Rh2O3(II)-type indium sesquioxide, holes by HSE06 + SOC => Seebeck coefficient (1e+18 cm⁻³ doping, 900 K) 924 μV K⁻¹, Seebeck coefficient (1e+19 cm⁻³ doping, 900 K) 725 μV K⁻¹, Seebeck coefficient (1e+20 cm⁻³ doping, 900 K) 527 μV K⁻¹, Seebeck coefficient (1e+21 cm⁻³ doping, 900 K) 329 μV K⁻¹
α-calcium digermanide, electrons by HSE06 + SOC => Seebeck coefficient (1e+18 cm⁻³ doping, 900 K) -70 μV K⁻¹, Seebeck coefficient (1e+19 cm⁻³ doping, 900 K) -71 μV K⁻¹, Seebeck coefficient (1e+20 cm⁻³ doping, 900 K) -77 μV K⁻¹, Seebeck coefficient (1e+21 cm⁻³ doping, 900 K) -82 μV K⁻¹